Calculated properties

Compound & Space group & Functional & Frequency of the lowest Γ-point optical mode (negative values denote imaginary frequencies) [cm⁻¹] & ab-plane electron-phonon resistivity at 300 K [μΩ cm] & Phonon-induced electrical resistivity in the c direction at 300 K [μΩ cm] & EPC constant λ & Electronic MFP λ$_e$ (T = 300 K) [nm] \\
\hline
Ni$_2$PtRhGe$_2$ & P4mm & DFT (PBEsol) & 90.31 & 25.03 & 21.03 & 0.243 & 7.146 \\